| formula | case | theory | remark | result |
|---|---|---|---|---|
| the reaction CNC(CH3)NC* → CNC(CH2)NC* + H* on Ni(111) | - | harmonic transition-state theory on r2SCAN+rVV10//rev-vdW-DF2 | the same calculation in rev-vdW-DF2 missed its lab check on barriers | lg(k_fwd/s⁻¹) at 200 °C -4.7; lg(k_fwd/s⁻¹) at 300 °C -1.7; lg(k_fwd/s⁻¹) at 400 °C 0.4; log10 of the reverse rate constant in s⁻¹ at 300 °C, per site at unit coverages 3.1 |
| reaction Ru(EtCp)(dmpd)* → Ru(cyclo[C(CH2CH3)CCHCHCH])(dmpd)* + H* on Ru(10-15) precovered with 5.9 NH per nm² | 1.69 nm² cell, dmpd: 2,4-dimethylpentadienyl | harmonic transition-state theory on RPBE//rev-vdW-DF2 | the layer rearranges into a higher form than its reference, and a lower one may exist; the search may have missed a lower arrangement of the layer; may be too fast, as any rise to the separated fragments isn't counted; the reactant is unbound in this method, so this means little | lg(k_fwd/s⁻¹) at 200 °C -4.6; lg(k_fwd/s⁻¹) at 300 °C -1.6; lg(k_fwd/s⁻¹) at 400 °C 0.5 |
| MoOCl4* dissociation to MoCl4* + O* on the (112) face of Si-terminated tetragonal MoSi2 carrying 3.2 N(CH3)2 per nm² | A = 1.24 nm² | harmonic transition-state theory on RPBE//rev-vdW-DF2 | only an estimate, as no saddle converged; may be too fast, as any rise to the separated fragments isn't counted | lg(k_fwd/s⁻¹) at 200 °C 7.2; lg(k_fwd/s⁻¹) at 300 °C 8.1; lg(k_fwd/s⁻¹) at 400 °C 8.7; log10 of the reactive sticking probability at 300 °C, assuming no blocking by the layer -7.4 |
| the reaction Co(EtCp)* → Co* + (EtCp)* on Co/Si-terminated CoSi2(110) | - | harmonic transition-state theory on optB88-vdW//rev-vdW-DF2 | the same calculation in rev-vdW-DF2 missed its lab check on barriers | lg(k_fwd/s⁻¹) at 200 °C 8.5; lg(k_fwd/s⁻¹) at 300 °C 9.3; lg(k_fwd/s⁻¹) at 400 °C 9.9; log10 of the reverse rate constant in s⁻¹ at 300 °C, per site at unit coverages 7.7 |